Computed values

[PBE] IrSn in P21/m: formation energy = -0.2 eV per atom